When the reaction Si-N + HF → Si-F + H-N of one molecule with one Si-N bond in hydrogenated amorphous silicon nitride (SiN:H) with 20% H (modelled as Si44N62H26) (at one 1.8 Å bond picked as typical, with the attacked Si bonded to 4 N, and the leaving N to 3 Si at angles of 113° and 140° to the bond, with the molecule beside it, before it reacts) is calculated with r²SCAN+rVV10 (remark: the glass is a bond-switching model), the Si–N distance for the scissile bond (attacked to departing atom) is 1.80 Å, the distance of the molecule's fluorine atom from the attacked silicon atom is 3.65 Å, the F(molecule)–H(transferred) distance is 0.99 Å and the leaving N–transferred H separation is 4.43 Å. When the fcc Ir(111) / 7 atomic planes of N-terminated WC-type TaN(0001) / fcc Ir(111) junction (stacking sequence from the bottom, 16:13:16 surface-cell match, coherency strain at most 1.8%, relative azimuthal rotation of close-packed rows between neighbours 14° then 14°, twin relationship between the leads) is calculated with RPBE (remark: the same calculation in r2SCAN missed its lab check; an idealized interface), the Wad between the TaN and the upper Ir is 1.42 J/m^2. We ran r²SCAN + Boltzmann transport with electron-phonon scattering on AlScGe (No. 63) (lattice constants a < c < b) (remark: this method missed its lab check on Hall coefficients for a constant mean free path) and found that its ordinary Hall effect (OHE) coefficient in a weak a-axis magnetic field at 295 K (negative for electrons) is -1.28 ×10⁻¹⁰ m³/C, its ordinary RH (B ∥ b, B → 0, 295 K) is -3.76 ×10⁻¹⁰ m³/C, its ordinary part of the weak-field Hall coefficient at 295 K for H//c (RH < 0 if electron-like) is 5.15 ×10⁻¹⁰ m³/C and its direction-averaged initial slope dρ_H/dB of the ordinary Hall resistivity at 295 K (negative if electron-like) is 0.033 ×10⁻¹⁰ m³/C. When wurtzite Al0.75Sc0.25N with La on 16.7% of the cation sites ((0001) film at -1% biaxial strain, one quasi-random Al28Sc12La8N48 cell, single domain) is calculated with r2SCAN (remark: not checked against measurements), the e33 piezoelectric coefficient is 1.68 C m⁻², the e31 piezoelectric coefficient is -0.69 C m⁻², the e15 piezoelectric coefficient is -0.61 C m⁻² and the e31,f is -1.52 C m⁻².